| Formula | Space group | Method | Result |
|---|---|---|---|
| ZnNiF$_{6}$ | P4$_{2}$nm | r2SCAN+rVV10 | net magnetic moment μ 0.0 μB per atom |
| Hf$_{2}$N$_{2}$Te | P$\bar{3}$m1 | DFT-r2SCAN | net magnetic moment μ 0.0 μB per atom |
| CsAu$_{3}$ | P$\bar{6}$2m | DFT-PBE | net magnetic moment μ 0.0 μB per atom |
| Al2O3: α-Al2O3 with 1 Al and 1 H added, in charge state +2, structure 91c4f4 | - | PBEsol | energy difference ΔE with respect to the starting configuration -2.72 eV |
| UWO$_{6}$ | P$\bar{1}$ | r2SCAN+rVV10 | volume per atom 14 Å^3/atom |
| CaSeO$_{3}$ (calcium selenite) | R$\bar{3}$ | r2SCAN+rVV10 | volume per atom 15 Å^3/atom |
| YSbO$_{3}$ | R$\bar{3}$ | HSE06+D3 | calculated lowest direct bandgap 4.73 eV; theoretical density 5.01 g/cm3; energy relative to competing phases 185 meV per atom |
| TaReO6 | P21 | DFT-HSE06 | calculated VBM–CBM gap 2.5 eV |